First-principles data

Calculations on NaLa2Lu3 in P-3m1, no. 164 with r²SCAN yield a shear modulus μ of 13 GPa and a Young's modulus (Y) of 34 GPa.
Calculations on La2Ru2Sn in C2/c with r²SCAN yield a shear modulus μ of 27 GPa and a Young's modulus (Y) of 74 GPa.
With r²SCAN, we obtain for RbHfAsSe in R3m a shear modulus μ of 31 GPa and a Young's modulus (Y) of 77 GPa.
Calculations on FeNi15Cu4 in P2_1/m, no. 11 with r²SCAN yield a shear modulus μ of 88 GPa and a Young's modulus (Y) of 230 GPa.
With r²SCAN, we obtain for NdCu4P2 in R-3m a shear modulus μ of 44 GPa and a Young's modulus (Y) of 118 GPa.
With r2SCAN+rVV10, we obtain for pyrochlore Y2Ge2O7 in Fd-3m a shear modulus μ of 126 GPa and a Young's modulus (Y) of 318 GPa.
Calculations on Ta8Si3B12 in P-62m, no. 189 with r²SCAN yield a shear modulus μ of 128 GPa and a Young's modulus (Y) of 328 GPa.
Calculations on YBiS3 in Pnma with r2SCAN+rVV10 yield a shear modulus μ of 31 GPa and a Young's modulus (Y) of 80 GPa.